First-principles data

CdZn3O4 (Pmn21), (110) surface, ending in CdO over ZnO, from the bulk band edges by r2SCAN -> electron affinity χ 4.98 eV
CNAS (Ca<sub>3</sub>Al<sub>3</sub>NbSi<sub>2</sub>O<sub>14</sub>), V<sub>Si</sub> by r²SCAN with HSE06 band edges (remark: further charges may be stable) -> acceptor ionization energy (0/−) 2.67 eV, (0/−) level's depth below the conduction band minimum 2.92 eV, (−/2−) level relative to the valence band maximum 2.91 eV, (−/2−) level's depth below the conduction band minimum 2.68 eV, (2−/3−) level relative to the valence band maximum 3.96 eV, (2−/3−) level's depth below the conduction band minimum 1.63 eV
GaV<sub>2</sub>O<sub>5</sub> (010) (P-1), terminated by 2 O, with 2 O and 2 Ga beneath by r2SCAN -> E<sub>vac</sub> − E<sub>F</sub> 6.07 eV
La<sub>3</sub>YO<sub>6</sub> (R-3), H<sub>i</sub> by DD-RSH-CAM -> (+/−) level relative to the valence band maximum 4.41 eV, (+/−) level's depth below the conduction band minimum 2.29 eV
SbP<sub>5</sub> (Cm) by HSE06 -> theoretical electronic band gap of a single layer 1.93 eV
gallium(III) nitride (GaN), Cd<sub>Ga</sub>–V<sub>Ga</sub> center by HSE06 (remark: Cd_Ga–v_Ga(+2) can rearrange into a lower defect; the host may rearrange around Cd_Ga–v_Ga(+2); Cd_Ga–v_Ga can rearrange into a lower defect) -> binding energy (Fermi energy at the valence band edge, positive if bound) 2.15 eV
Nb<sub>0.75</sub>V<sub>0.25</sub> (Im-3m), random solid solution by r2SCAN -> mean atomic volume 16.9 Å3/atom
MgCd<sub>3</sub>Cl<sub>8</sub> (R-3m) by r²SCAN+rVV10 -> layer strain upon isolation from the bulk -0.2 %, layer-to-layer distance in the crystal 5.83 Å, shortest interatomic distance between layers 3.64 Å
diamond cubic Si (Fd-3m), B on Si's site next to interstitial Si by HSE06 -> magnetic moment (q = +1) 0 μ_B, magnetic moment (q = -1) 0 μ_B
PtP<sub>2</sub>O<sub>6</sub> (Pmna), Cl<sub>O</sub>, 8i site, fractional coordinates 0.11, 0.26, 0.83, growth regime where this defect forms most readily by r²SCAN with HSE06 band edges -> formation energy with the Fermi level at midgap 3.57 eV
vanadium digermanide (VGe<sub>2</sub>) (P6<sub>2</sub>22), migration of the germanium vacancy, path: the easiest by r²SCAN on a learned potential's paths -> E<sub>mig</sub> 0.27 eV
Co<sub>2</sub>TiSe<sub>3</sub> (P2<sub>1</sub>/m) by r²SCAN+rVV10 -> exfoliation energy 20.9 meV/Å^2, E<sub>exfoliation</sub> 65 meV per atom, monolayer density of states at the Fermi level 0.31 per eV per atom, work function W of the 2D sheet 5.06 eV, monolayer total magnetic moment 3.8 μB per formula unit
AgNb3O8 (Ibam), (110) surface, ending in 3 O over Ag2Nb2, from the bulk band edges by HSE06 -> IP 6.86 eV
HgCd<sub>2</sub>S<sub>3</sub> (010) (Cmc2<sub>1</sub>), HgCd<sub>2</sub>S<sub>3</sub>-terminated, with HgCd<sub>2</sub>S<sub>3</sub> beneath, from the bulk band edges by r²SCAN+rVV10 -> electron affinity χ 5.19 eV
Nb<sub>4</sub>VS<sub>8</sub> (0001) (P6<sub>3</sub>/mmc), terminated by a half layer of V, with 4 S beneath by r2SCAN -> outward shift δz of outer V atoms with respect to mid-slab -0.17 Å
SiTe2 (P21/c) by r²SCAN+rVV10 -> theoretical electronic band gap of a single layer 1.64 eV, theoretical minimum vertical band gap of the free-standing layer 1.68 eV, theoretical E<sub>g</sub> (monolayer, with SOC) 1.45 eV